Relaxed structures from a DFT study of N on Si's site at the C core of the basal 90° Shockley partial in SiC (P63mc)

They can include metastable forms and reference structures, such as a clean host or a free molecule. Learned potentials proposed many of the starting structures, and made any amorphous part.

The defect in the dipole's cell (C448NSi447, net moment 1 μB), relaxed in r2SCAN:
896
Lattice="19.5527 -20.1928 -1.5565 17.7566 20.1928 1.5522 0 0 12.3107" pbc="T T T"
C 8.895 -5.518 -0.052
C 5.547 -2.929 -0.051
C 17.58 -17.966 -0.015
Si 19.371 -17.342 -0.011
C 19.455 -15.449 -0.013
Si 15.939 -14.797 -0.012
Si 21.243 -14.822 -0.015
C 15.971 -12.907 -0.011
C 21.283 -12.919 -0.016
Si 14.206 -12.279 -0.01
Si 19.512 -12.287 -0.013
Si 24.853 -12.306 -0.024
C 14.205 -10.407 -0.01
C 19.52 -10.395 -0.012
C 24.866 -10.394 -0.017
Si 12.43 -9.799 -0.008
Si 17.741 -9.766 -0.01
Si 23.084 -9.753 -0.014
Si 28.435 -9.757 -0.018
C 12.412 -7.928 -0.009
C 17.718 -7.873 -0.009
C 23.075 -7.842 -0.01
C 28.444 -7.828 -0.01
Si 8.887 -7.366 -0.026
Si 14.168 -7.287 -0.008
Si 19.487 -7.24 -0.009
Si 24.858 -7.196 -0.009
Si 30.238 -7.204 -0.018
C 14.124 -5.409 -0.006
C 19.431 -5.35 -0.007
C 24.828 -5.284 -0.004
C 30.264 -5.287 -0.021
Si 10.646 -4.896 -0.013
Si 5.427 -4.816 -0.023
Si 15.866 -4.75 -0.006
Si 21.196 -4.706 -0.009
Si 32.087 -4.689 -0.011
Si 26.618 -4.617 0.031
C 10.654 -3.063 -0.003
C 15.752 -2.859 -0.006
C 21.078 -2.811 -0.011
C 32.169 -2.784 -0.016
Si 13.961 -2.259 -0.006
Si 3.827 -2.24 -0.006
Si 19.256 -2.198 -0.006
Si 24.638 -2.116 0.012
Si 30.379 -2.108 -0.028
C 13.772 -0.371 0.02
C 19.048 -0.313 -0.004
C 36.015 -0.304 -0.006
C 26.562 -2.684 0.092
C 4.069 -0.347 0.061
Si 5.947 0.239 0.099
Si 11.979 0.223 0.055
Si 27.168 0.535 0.372
Si 9.393 0.2 1.173
C 8.084 -3.029 1.34
Si 25.076 0.532 1.404
C 8.963 2.094 1.397
C 20.234 -17.981 1.529
C 22.12 -15.464 1.523
C 16.807 -15.434 1.526
Si 18.584 -14.808 1.525
Si 23.92 -14.847 1.513
C 13.326 -12.886 1.529
C 18.623 -12.912 1.525
C 23.953 -12.935 1.516
Si 16.856 -12.282 1.527
Si 22.178 -12.293 1.522
C 11.548 -10.416 1.531
C 16.859 -10.399 1.528
C 22.19 -10.392 1.525
C 27.541 -10.404 1.519
Si 9.772 -9.812 1.531
Si 15.083 -9.779 1.529
Si 20.407 -9.76 1.527
Si 25.761 -9.751 1.522
C 9.764 -7.947 1.523
C 15.061 -7.895 1.53
C 20.389 -7.86 1.53
C 25.763 -7.829 1.528
Si 11.529 -7.33 1.533
Si 16.821 -7.257 1.531
Si 22.165 -7.224 1.529
Si 27.55 -7.185 1.533
C 6.264 -5.457 1.52
C 11.507 -5.468 1.537
C 16.766 -5.371 1.533
C 22.115 -5.329 1.531
C 27.558 -5.266 1.546
Si 8.035 -4.88 1.461
Si 13.238 -4.789 1.533
Si 18.52 -4.726 1.532
Si 23.889 -4.675 1.533
Si 29.387 -4.655 1.532
C 2.921 -2.87 1.534
C 13.159 -2.899 1.542
C 18.399 -2.833 1.532
C 23.77 -2.781 1.536
C 29.457 -2.759 1.533
Si 6.389 -2.357 1.517
Si 11.389 -2.311 1.525
Si 16.594 -2.218 1.538
Si 21.931 -2.175 1.533
Si 33.125 -2.174 1.528
C 1.355 -0.317 1.546
C 21.686 -0.293 1.53
C 33.364 -0.282 1.501
Si 19.886 0.327 1.54
Si 35.165 0.335 1.523
Si 29.927 0.393 1.524
C 3.356 2.194 1.544
C 14.376 2.175 1.545
C 19.721 2.219 1.541
Si 5.184 2.797 1.531
Si 10.748 2.755 1.504
Si 16.148 2.82 1.543
Si 21.465 2.863 1.54
Si 31.858 2.891 1.544
C 5.249 4.699 1.527
C 10.686 4.659 1.524
C 16.065 4.711 1.541
C 21.394 4.748 1.546
C 31.921 4.777 1.544
Si 7.057 5.31 1.498
Si 12.467 5.316 1.535
Si 17.836 5.354 1.542
Si 28.425 5.453 1.55
C 7.077 7.233 1.521
C 12.444 7.227 1.538
C 17.798 7.25 1.543
C 28.426 7.317 1.545
Si 10.655 7.856 1.534
Si 16.013 7.87 1.542
Si 21.342 7.886 1.546
C 10.66 9.775 1.539
C 16.01 9.766 1.544
C 21.331 9.764 1.545
C 26.644 9.769 1.546
Si 14.232 10.404 1.543
Si 19.561 10.396 1.545
Si 24.868 10.377 1.544
C 24.868 12.245 1.541
C 14.257 12.31 1.546
C 19.578 12.288 1.546
Si 16.046 12.931 1.547
Si 21.354 12.899 1.544
C 16.104 14.825 1.55
C 21.403 14.782 1.544
Si 27.662 -2.093 1.608
C 11.142 -0.423 1.577
C 16.382 -0.333 1.555
Si 3.162 0.301 1.559
Si 14.56 0.281 1.577
C 30.083 2.286 1.559
C 24.909 2.384 1.552
Si 26.661 2.988 1.603
C 26.664 4.843 1.576
Si 23.145 5.401 1.553
C 23.118 7.28 1.55
Si 26.65 7.909 1.552
Si 17.902 15.45 1.551
C 18.016 17.346 1.557
Si 16.266 17.994 1.553
C 6.748 -0.522 1.745
C 28.156 -0.24 1.737
C 8.274 -0.527 2.461
Si 8.814 -2.353 2.915
C 8.876 -5.471 3.035
Si 24.679 -2.12 3.044
C 30.822 -0.25 3.015
C 24.406 -0.238 3.001
Si 22.549 0.359 3.049
Si 7.94 2.724 2.956
C 7.953 4.647 3.017
C 17.576 -17.965 3.064
Si 19.368 -17.341 3.065
C 19.453 -15.448 3.064
Si 15.95 -14.784 3.066
Si 21.242 -14.821 3.061
C 15.977 -12.899 3.067
C 21.282 -12.918 3.061
Si 14.208 -12.28 3.069
Si 19.511 -12.287 3.064
Si 24.854 -12.307 3.053
C 14.206 -10.407 3.069
C 19.519 -10.395 3.066
C 24.867 -10.395 3.061
Si 12.431 -9.798 3.069
Si 17.74 -9.767 3.068
Si 23.084 -9.753 3.064
Si 28.434 -9.757 3.062
C 12.416 -7.929 3.066
C 17.717 -7.874 3.07
C 23.075 -7.842 3.067
C 28.444 -7.827 3.072
Si 8.881 -7.336 3.056
Si 14.17 -7.286 3.068
Si 19.486 -7.241 3.069
Si 24.858 -7.197 3.067
Si 30.238 -7.204 3.074
C 14.128 -5.408 3.069
C 19.428 -5.351 3.072
C 24.83 -5.287 3.069
C 30.266 -5.287 3.084
Si 5.423 -4.816 3.072
Si 10.618 -4.831 3.057
Si 15.868 -4.747 3.073
Si 21.194 -4.707 3.07
Si 32.093 -4.696 3.074
Si 26.621 -4.619 3.075
C 5.523 -2.937 3.079
C 10.574 -2.937 3.06
C 15.76 -2.854 3.079
C 21.07 -2.815 3.071
C 32.188 -2.802 3.078
C 26.57 -2.687 3.078
Si 3.808 -2.246 3.082
Si 13.97 -2.249 3.087
Si 19.25 -2.2 3.075
Si 30.416 -2.112 3.07
C 13.69 -0.368 3.135
C 3.978 -0.348 3.104
C 19.036 -0.316 3.073
C 36.007 -0.303 3.073
Si 5.769 0.244 3.134
Si 0.509 0.32 3.088
Si 17.236 0.308 3.085
Si 32.566 0.359 3.052
C 6.069 2.135 3.056
C 11.657 2.12 3.078
C 17.065 2.202 3.08
C 22.351 2.245 3.081
C 32.711 2.253 3.076
C 27.526 2.374 3.149
Si 2.489 2.831 3.086
Si 13.448 2.781 3.085
Si 18.82 2.842 3.078
Si 24.068 2.927 3.102
Si 34.486 2.87 3.075
Si 29.277 2.996 3.094
C 13.375 4.681 3.077
C 18.738 4.729 3.08
C 24.029 4.798 3.102
C 29.3 4.847 3.084
Si 9.758 5.281 3.059
Si 15.155 5.335 3.08
Si 20.498 5.372 3.083
Si 25.781 5.441 3.109
Si 31.07 5.433 3.082
C 9.758 7.211 3.071
C 15.122 7.239 3.081
C 20.463 7.262 3.084
C 25.769 7.307 3.095
Si 7.978 7.867 3.064
Si 13.334 7.862 3.08
Si 18.683 7.878 3.082
Si 23.994 7.901 3.089
Si 29.31 7.914 3.085
C 13.334 9.769 3.082
C 18.675 9.766 3.083
C 23.984 9.768 3.085
Si 11.555 10.422 3.079
Si 16.902 10.4 3.083
Si 22.213 10.389 3.084
C 11.572 12.346 3.084
C 16.925 12.299 3.085
C 22.221 12.27 3.083
Si 18.707 12.919 3.085
Si 23.994 12.866 3.078
Si 13.372 12.953 3.084
C 18.767 14.809 3.088
C 13.419 14.853 3.085
Si 20.555 15.428 3.086
Si 15.231 15.468 3.088
C 15.339 17.366 3.09
Si 18.934 17.979 3.091
Si 11.814 0.22 3.174
Si 27.876 0.562 3.444
Si 8.335 0.224 4.278
Si 29.971 0.537 4.473
C 8.792 2.091 4.489
C 20.231 -17.978 4.603
Si 22.037 -17.357 4.604
C 22.119 -15.461 4.598
C 16.805 -15.436 4.605
Si 18.584 -14.81 4.604
Si 23.919 -14.843 4.59
C 13.322 -12.892 4.608
C 18.623 -12.913 4.604
C 23.953 -12.933 4.592
Si 16.857 -12.282 4.606
Si 22.178 -12.292 4.599
C 11.547 -10.413 4.606
C 16.859 -10.398 4.607
C 22.19 -10.391 4.603
C 27.539 -10.405 4.597
Si 9.771 -9.808 4.605
Si 15.083 -9.777 4.607
Si 20.408 -9.759 4.605
Si 25.761 -9.75 4.6
C 9.762 -7.94 4.596
C 15.06 -7.892 4.608
C 20.391 -7.858 4.607
C 25.761 -7.826 4.606
Si 11.527 -7.325 4.597
Si 16.82 -7.256 4.609
Si 22.168 -7.221 4.607
Si 27.545 -7.176 4.612
C 6.267 -5.457 4.608
C 11.503 -5.459 4.591
C 16.764 -5.371 4.613
C 22.122 -5.324 4.608
C 27.535 -5.242 4.625
Si 8.027 -4.857 4.582
Si 13.243 -4.799 4.609
Si 18.519 -4.726 4.612
Si 23.9 -4.668 4.606
Si 29.341 -4.604 4.609
C 8.076 -2.991 4.562
C 2.928 -2.864 4.633
C 13.172 -2.92 4.617
C 18.397 -2.834 4.616
C 23.804 -2.766 4.599
C 29.339 -2.63 4.605
Si 11.408 -2.363 4.629
Si 6.397 -2.287 4.627
Si 16.593 -2.219 4.623
Si 21.942 -2.173 4.603
Si 33.136 -2.175 4.608
C 1.363 -0.317 4.636
C 16.393 -0.333 4.625
C 21.687 -0.293 4.58
C 33.365 -0.283 4.606
Si 14.582 0.283 4.641
Si 19.885 0.327 4.601
Si 35.164 0.336 4.615
Si 25.116 0.385 4.6
C 3.368 2.191 4.628
C 14.392 2.177 4.62
C 19.716 2.219 4.616
C 24.956 2.283 4.633
C 30.141 2.388 4.622
Si 10.68 2.687 4.592
Si 5.201 2.791 4.616
Si 16.157 2.823 4.619
Si 21.459 2.864 4.617
Si 31.892 2.934 4.618
C 10.654 4.622 4.606
C 5.255 4.695 4.606
C 16.07 4.713 4.618
C 21.391 4.75 4.622
C 31.941 4.806 4.619
Si 7.062 5.304 4.578
Si 12.451 5.297 4.613
Si 17.838 5.356 4.62
Si 23.139 5.414 4.629
Si 28.425 5.443 4.633
C 7.08 7.23 4.598
C 12.436 7.218 4.616
C 17.8 7.252 4.621
C 23.114 7.289 4.627
C 28.425 7.311 4.626
Si 10.653 7.859 4.611
Si 16.015 7.871 4.619
Si 21.339 7.89 4.624
Si 26.651 7.911 4.63
C 10.659 9.777 4.616
C 16.01 9.767 4.621
C 21.33 9.767 4.623
C 26.643 9.772 4.623
Si 14.233 10.407 4.62
Si 19.56 10.397 4.623
Si 24.869 10.384 4.622
C 14.257 12.314 4.622
C 19.578 12.288 4.624
C 24.869 12.255 4.619
Si 16.048 12.932 4.624
Si 21.353 12.899 4.624
C 16.107 14.827 4.626
C 21.401 14.78 4.626
Si 17.906 15.452 4.628
C 18.028 17.35 4.633
Si 16.269 17.994 4.63
Si 27.379 -2.065 4.673
C 6.592 -0.391 4.682
Si 3.176 0.298 4.658
Si 26.667 2.97 4.676
C 26.661 4.83 4.651
C 11.029 -0.53 4.824
C 26.892 -0.233 4.799
C 9.499 -0.53 5.487
C 17.581 -17.966 6.14
Si 19.371 -17.342 6.143
C 19.456 -15.449 6.142
Si 15.94 -14.797 6.143
Si 21.244 -14.822 6.14
C 15.971 -12.907 6.144
C 21.284 -12.919 6.139
Si 14.206 -12.279 6.145
Si 19.512 -12.287 6.142
Si 24.853 -12.305 6.131
C 14.205 -10.406 6.145
C 19.52 -10.395 6.143
C 24.865 -10.394 6.139
Si 12.43 -9.798 6.144
Si 17.741 -9.766 6.145
Si 23.083 -9.753 6.142
Si 28.434 -9.757 6.137
C 12.412 -7.925 6.139
C 17.718 -7.873 6.147
C 23.075 -7.842 6.145
C 28.444 -7.828 6.145
Si 8.882 -7.347 6.136
Si 14.168 -7.286 6.148
Si 19.487 -7.24 6.147
Si 24.857 -7.196 6.146
Si 30.238 -7.203 6.137
C 8.886 -5.487 6.122
C 19.431 -5.35 6.149
C 30.264 -5.287 6.134
Si 10.643 -4.887 6.147
Si 21.196 -4.706 6.147
Si 32.087 -4.689 6.143
C 21.078 -2.811 6.145
C 32.169 -2.783 6.138
Si 8.998 -2.345 6.063
Si 30.379 -2.108 6.126
C 24.229 -0.262 6.104
C 36.015 -0.304 6.147
C 30.645 -0.218 6.079
Si 22.485 0.35 6.129
Si 32.5 0.369 6.124
C 11.686 2.119 6.138
Si 7.95 2.745 6.074
Si 13.462 2.794 6.15
C 7.955 4.661 6.115
Si 9.759 5.291 6.139
C 9.759 7.218 6.148
Si 7.978 7.869 6.142
C 14.122 -5.407 6.154
C 24.828 -5.284 6.152
Si 5.435 -4.803 6.153
Si 15.865 -4.75 6.154
Si 26.618 -4.617 6.186
C 10.655 -3.055 6.153
C 5.568 -2.914 6.189
C 15.747 -2.859 6.167
C 26.562 -2.683 6.247
Si 13.953 -2.259 6.176
Si 3.834 -2.237 6.186
Si 19.256 -2.198 6.151
Si 24.638 -2.116 6.167
C 13.77 -0.371 6.19
C 4.043 -0.342 6.214
C 19.048 -0.313 6.153
Si 11.979 0.222 6.23
Si 0.501 0.323 6.163
Si 17.233 0.31 6.166
C 6.094 2.156 6.172
C 17.064 2.203 6.161
C 22.342 2.245 6.152
C 32.7 2.255 6.155
C 27.514 2.351 6.228
Si 18.821 2.84 6.158
Si 24.063 2.931 6.155
Si 29.268 2.943 6.176
Si 34.483 2.866 6.156
C 13.381 4.689 6.153
C 18.739 4.728 6.159
C 24.026 4.8 6.16
C 29.293 4.816 6.169
Si 15.159 5.339 6.155
Si 20.499 5.372 6.161
Si 25.781 5.439 6.182
Si 31.063 5.422 6.16
C 15.125 7.241 6.157
C 20.463 7.262 6.162
C 25.768 7.306 6.17
Si 13.336 7.863 6.153
Si 18.684 7.879 6.161
Si 23.993 7.901 6.166
Si 29.309 7.916 6.162
C 13.336 9.769 6.156
C 18.675 9.766 6.162
C 23.985 9.769 6.161
Si 11.558 10.418 6.157
Si 16.902 10.401 6.161
Si 22.214 10.391 6.162
C 11.578 12.335 6.162
C 16.926 12.3 6.163
C 22.223 12.272 6.162
Si 18.708 12.921 6.164
Si 23.996 12.869 6.16
Si 13.374 12.95 6.163
C 13.425 14.849 6.167
C 18.768 14.812 6.167
Si 20.558 15.432 6.169
Si 15.234 15.467 6.166
C 15.346 17.364 6.168
Si 18.938 17.98 6.179
Si 5.888 0.263 6.254
Si 27.168 0.535 6.527
Si 9.403 0.253 7.286
C 8.985 2.154 7.54
Si 25.076 0.532 7.559
C 20.232 -17.979 7.686
Si 22.039 -17.36 7.687
C 22.12 -15.463 7.68
C 16.807 -15.434 7.681
Si 18.585 -14.809 7.68
Si 23.919 -14.845 7.672
C 13.327 -12.887 7.684
C 18.624 -12.913 7.68
C 23.953 -12.934 7.673
Si 16.857 -12.283 7.682
Si 22.178 -12.292 7.678
C 11.55 -10.419 7.684
C 16.859 -10.4 7.683
C 22.19 -10.392 7.681
C 27.54 -10.403 7.675
Si 9.774 -9.82 7.681
Si 15.084 -9.78 7.684
Si 20.407 -9.761 7.683
Si 25.761 -9.75 7.678
C 9.766 -7.959 7.67
C 15.061 -7.897 7.684
C 20.389 -7.861 7.685
C 25.762 -7.828 7.684
Si 11.53 -7.342 7.683
Si 16.821 -7.258 7.686
Si 22.165 -7.224 7.684
Si 27.55 -7.185 7.689
C 11.507 -5.486 7.687
C 6.28 -5.446 7.688
C 16.766 -5.372 7.69
C 22.115 -5.329 7.687
C 27.558 -5.266 7.701
Si 8.059 -4.866 7.674
Si 13.228 -4.795 7.694
Si 18.52 -4.726 7.688
Si 23.889 -4.675 7.689
Si 29.387 -4.655 7.687
C 2.905 -2.867 7.7
C 13.107 -2.902 7.725
C 18.401 -2.833 7.69
C 23.771 -2.781 7.691
C 29.457 -2.759 7.688
Si 11.315 -2.318 7.717
Si 16.596 -2.217 7.7
Si 21.932 -2.175 7.688
Si 33.124 -2.174 7.682
C 1.344 -0.315 7.703
C 16.383 -0.331 7.714
C 21.687 -0.293 7.685
C 33.364 -0.282 7.655
Si 3.146 0.306 7.717
Si 14.562 0.285 7.739
Si 19.888 0.328 7.695
Si 35.165 0.335 7.678
Si 29.928 0.392 7.679
C 3.351 2.197 7.7
C 14.379 2.178 7.702
C 19.721 2.22 7.697
C 30.083 2.286 7.714
C 24.909 2.384 7.707
Si 5.178 2.808 7.692
Si 10.76 2.78 7.661
Si 16.15 2.822 7.699
Si 21.466 2.864 7.695
Si 31.859 2.891 7.699
C 5.247 4.707 7.684
C 10.695 4.678 7.681
C 16.066 4.713 7.696
C 21.394 4.748 7.701
C 26.664 4.843 7.73
C 31.921 4.777 7.698
Si 7.056 5.317 7.657
Si 12.473 5.325 7.692
Si 17.837 5.355 7.697
Si 23.145 5.401 7.707
Si 28.425 5.454 7.704
C 7.077 7.238 7.677
C 12.447 7.234 7.694
C 17.799 7.251 7.699
C 23.118 7.28 7.704
C 28.425 7.318 7.7
Si 10.656 7.859 7.69
Si 16.014 7.871 7.698
Si 21.342 7.887 7.701
Si 26.65 7.91 7.705
C 10.66 9.777 7.695
C 16.01 9.766 7.699
C 21.332 9.766 7.701
C 26.643 9.77 7.697
Si 14.232 10.405 7.698
Si 19.562 10.398 7.7
Si 24.869 10.382 7.7
C 14.257 12.311 7.701
C 19.581 12.29 7.702
C 24.869 12.252 7.698
Si 16.047 12.931 7.702
Si 21.358 12.904 7.702
C 16.105 14.825 7.705
C 21.41 14.788 7.707
Si 17.903 15.451 7.706
C 18.018 17.347 7.71
Si 16.267 17.994 7.706
C 8.208 -2.97 7.832
Si 6.452 -2.319 7.76
Si 27.662 -2.093 7.763
C 11.109 -0.427 7.754
Si 26.661 2.988 7.758
C 6.685 -0.443 7.88
C 28.157 -0.24 7.892
C 8.082 -0.19 8.446
Si 7.94 2.723 9.113
C 17.576 -17.965 9.22
Si 19.367 -17.341 9.222
C 19.453 -15.448 9.22
Si 15.95 -14.785 9.222
Si 21.241 -14.821 9.218
C 15.978 -12.9 9.222
C 21.282 -12.918 9.217
Si 14.209 -12.282 9.225
Si 19.511 -12.287 9.22
Si 24.855 -12.307 9.21
C 14.207 -10.41 9.224
C 19.519 -10.395 9.222
C 24.867 -10.395 9.217
Si 12.432 -9.805 9.223
Si 17.74 -9.768 9.223
Si 23.084 -9.754 9.22
Si 28.434 -9.756 9.217
C 12.418 -7.938 9.22
C 17.717 -7.875 9.225
C 23.075 -7.843 9.223
C 28.444 -7.827 9.228
Si 8.886 -7.379 9.21
Si 14.171 -7.291 9.222
Si 19.486 -7.241 9.224
Si 24.858 -7.197 9.223
Si 30.238 -7.204 9.23
C 8.891 -5.539 9.193
C 14.127 -5.414 9.223
C 19.43 -5.352 9.227
C 24.83 -5.287 9.224
C 30.266 -5.287 9.239
Si 10.615 -4.89 9.217
Si 5.42 -4.811 9.226
Si 15.866 -4.749 9.228
Si 21.195 -4.708 9.226
Si 32.093 -4.696 9.23
Si 26.622 -4.62 9.23
C 10.387 -3.002 9.222
C 5.501 -2.929 9.234
C 15.751 -2.854 9.233
C 21.072 -2.816 9.226
C 32.188 -2.802 9.234
C 26.571 -2.688 9.234
N 8.914 -2.632 9.187
Si 3.792 -2.24 9.241
Si 13.956 -2.249 9.242
Si 19.254 -2.199 9.229
Si 24.679 -2.12 9.2
Si 30.416 -2.112 9.225
C 19.039 -0.315 9.228
C 30.822 -0.25 9.17
C 36.004 -0.302 9.23
C 24.406 -0.238 9.157
Si 0.505 0.322 9.247
Si 17.24 0.311 9.24
Si 22.549 0.359 9.204
Si 32.566 0.359 9.207
C 11.659 2.125 9.231
C 6.056 2.151 9.218
C 17.067 2.204 9.236
C 22.351 2.245 9.237
C 32.711 2.253 9.231
Si 13.449 2.784 9.241
Si 18.822 2.843 9.234
Si 34.486 2.869 9.23
Si 29.277 2.995 9.249
C 7.953 4.651 9.174
C 13.377 4.684 9.232
C 18.739 4.73 9.236
C 29.3 4.847 9.239
Si 9.758 5.287 9.215
Si 15.156 5.336 9.236
Si 20.499 5.373 9.238
Si 31.071 5.432 9.237
C 9.759 7.215 9.227
C 15.123 7.241 9.236
C 20.463 7.262 9.239
C 25.769 7.306 9.248
Si 7.978 7.869 9.221
Si 13.335 7.864 9.236
Si 18.684 7.879 9.238
Si 23.993 7.899 9.243
Si 29.311 7.911 9.239
C 13.335 9.771 9.237
C 18.675 9.767 9.238
C 23.984 9.765 9.237
Si 11.555 10.422 9.235
Si 16.902 10.401 9.238
Si 22.215 10.391 9.239
C 11.572 12.346 9.239
C 16.925 12.299 9.24
C 22.226 12.274 9.24
Si 18.707 12.92 9.241
Si 24.001 12.871 9.238
Si 13.371 12.953 9.239
C 18.764 14.81 9.244
C 13.418 14.853 9.24
Si 20.551 15.431 9.245
Si 15.23 15.468 9.243
C 15.337 17.366 9.243
Si 18.923 17.981 9.249
C 13.684 -0.366 9.291
C 3.953 -0.344 9.266
Si 11.8 0.221 9.336
Si 5.728 0.266 9.299
C 27.526 2.374 9.304
Si 24.068 2.927 9.257
C 24.029 4.798 9.257
Si 25.781 5.44 9.264
Si 27.875 0.562 9.599
Si 8.326 0.194 10.359
C 8.176 -3.039 10.484
Si 29.971 0.537 10.628
C 8.798 2.078 10.637
Si 23.919 -14.844 10.747
C 23.953 -12.933 10.749
Si 8.043 -4.906 10.707
Si 6.446 -2.299 10.71
C 21.688 -0.293 10.735
Si 10.675 2.686 10.742
Si 7.064 5.3 10.735
C 20.231 -17.978 10.76
Si 22.037 -17.356 10.762
C 22.119 -15.461 10.755
C 16.805 -15.436 10.761
Si 18.584 -14.81 10.76
C 13.324 -12.895 10.763
C 18.623 -12.913 10.76
Si 16.857 -12.283 10.762
Si 22.178 -12.292 10.755
C 11.552 -10.42 10.763
C 16.859 -10.399 10.763
C 22.19 -10.392 10.758
C 27.54 -10.406 10.752
Si 9.775 -9.824 10.762
Si 15.084 -9.779 10.763
Si 20.408 -9.76 10.76
Si 25.761 -9.75 10.756
C 9.769 -7.966 10.751
C 15.06 -7.895 10.763
C 20.391 -7.859 10.763
C 25.761 -7.827 10.762
Si 11.53 -7.343 10.755
Si 16.821 -7.258 10.763
Si 22.168 -7.221 10.762
Si 27.546 -7.176 10.767
C 6.269 -5.469 10.754
C 11.51 -5.484 10.751
C 16.765 -5.372 10.765
C 22.122 -5.324 10.764
C 27.535 -5.242 10.78
Si 13.239 -4.809 10.76
Si 18.519 -4.726 10.766
Si 23.901 -4.668 10.762
Si 29.341 -4.604 10.764
C 2.902 -2.865 10.778
C 13.137 -2.929 10.75
C 18.4 -2.834 10.768
C 23.805 -2.766 10.754
C 29.34 -2.63 10.761
Si 11.36 -2.374 10.764
Si 16.597 -2.218 10.77
Si 21.944 -2.173 10.758
Si 33.134 -2.175 10.765
Si 27.379 -2.065 10.829
C 6.601 -0.409 10.808
C 1.359 -0.316 10.797
C 16.395 -0.332 10.777
C 33.364 -0.283 10.762
Si 3.174 0.302 10.823
Si 14.585 0.286 10.79
Si 19.886 0.327 10.757
Si 35.162 0.336 10.772
Si 25.116 0.385 10.755
C 3.365 2.192 10.787
C 14.394 2.18 10.774
C 19.716 2.219 10.771
C 24.956 2.283 10.788
C 30.141 2.387 10.777
Si 5.199 2.793 10.776
Si 16.157 2.824 10.774
Si 21.459 2.864 10.773
Si 31.892 2.933 10.773
Si 26.667 2.969 10.832
C 10.654 4.623 10.759
C 5.254 4.696 10.766
C 16.07 4.714 10.774
C 21.391 4.749 10.777
C 26.661 4.829 10.806
C 31.941 4.805 10.774
Si 12.451 5.298 10.767
Si 17.839 5.356 10.775
Si 23.139 5.414 10.784
Si 28.426 5.442 10.788
C 7.08 7.228 10.755
C 12.436 7.219 10.771
C 17.8 7.252 10.776
C 23.114 7.288 10.782
C 28.426 7.309 10.781
Si 10.653 7.858 10.767
Si 16.015 7.871 10.775
Si 21.34 7.889 10.778
Si 26.651 7.906 10.785
C 10.659 9.777 10.772
C 16.01 9.767 10.776
C 21.33 9.767 10.777
C 26.644 9.765 10.776
Si 14.233 10.407 10.776
Si 19.56 10.397 10.778
Si 24.868 10.373 10.776
C 24.868 12.24 10.773
C 14.256 12.314 10.778
C 19.578 12.288 10.779
Si 16.046 12.932 10.779
Si 21.354 12.9 10.779
C 16.103 14.826 10.781
C 21.4 14.782 10.781
Si 17.901 15.453 10.783
C 18.015 17.351 10.788
Si 16.261 17.995 10.785
C 11.009 -0.538 10.97
C 26.892 -0.234 10.954
C 9.472 -0.555 11.614
Si 8.99 -2.387 12.072
C 30.645 -0.217 12.235
Si 7.955 2.719 12.224
C 24.229 -0.262 12.259
Si 0.501 0.323 12.322
Si 17.233 0.31 12.319
Si 22.485 0.349 12.285
Si 32.499 0.369 12.28
C 6.101 2.139 12.323
C 11.683 2.118 12.285
C 17.064 2.203 12.316
C 22.342 2.245 12.307
C 32.699 2.254 12.31
Si 13.459 2.793 12.303
Si 18.821 2.84 12.314
Si 24.063 2.931 12.311
Si 29.268 2.943 12.332
Si 34.482 2.866 12.313
C 7.958 4.646 12.271
C 13.379 4.688 12.307
C 18.739 4.728 12.315
C 24.026 4.8 12.316
C 29.293 4.816 12.325
Si 9.758 5.284 12.293
Si 15.158 5.338 12.31
Si 20.499 5.371 12.317
Si 25.781 5.438 12.338
Si 31.064 5.42 12.316
C 9.759 7.214 12.304
C 15.124 7.24 12.312
C 20.463 7.261 12.317
C 25.769 7.304 12.326
Si 7.978 7.867 12.297
Si 13.335 7.861 12.309
Si 18.684 7.878 12.316
Si 23.993 7.898 12.322
Si 29.311 7.912 12.318
C 13.336 9.767 12.312
C 18.675 9.766 12.316
C 23.984 9.763 12.317
Si 11.558 10.417 12.312
Si 16.901 10.4 12.316
Si 22.213 10.387 12.317
C 11.578 12.334 12.317
C 16.924 12.299 12.318
C 22.221 12.267 12.316
Si 13.374 12.95 12.319
Si 18.706 12.92 12.318
Si 23.996 12.858 12.312
C 13.424 14.849 12.323
C 18.763 14.81 12.321
Si 20.549 15.431 12.321
Si 15.232 15.467 12.322
C 15.343 17.364 12.325
Si 18.923 17.981 12.332
C 27.513 2.351 12.383
